Computed values

r2SCAN+rVV10 gives Au5Co (Cmmm, #65) (remark: not the ground state) a magnetic moment per atom of 0.33 μ_B/atom.
BEEF-vdW gives TaRe2S5Se (P3m1) a magnetic moment per atom of 0.08 μ_B/atom.
DFT (PBEsol) predicts that Ti4NbCo (P4/mmm) (+2.25% shear strain between [001] and [100]) has a magnetic moment per atom of 0.03 μ_B/atom.
AM05 gives Ag3CoLa2Si4 (C222, #21) (remark: not the ground state) a magnetic moment per atom of 0.10 μ_B/atom.
PBEsol+SOC gives CePd2Sb2Zr (C2/m, #12) a magnetic moment per atom of 0.00 μ_B/atom.
AM05 gives Ni5Pb (R32, #155) a magnetic moment per atom of 0.07 μ_B/atom.
HISS gives Br6CdInV (P312, #149) (keeping the InMnVBr6 lattice) a magnetic moment per atom of 0.22 μ_B/atom.
DFT (PBEsol) predicts that GaGd2Ir3 (R-3m, #166) has a magnetic moment per atom of 2.34 μ_B/atom.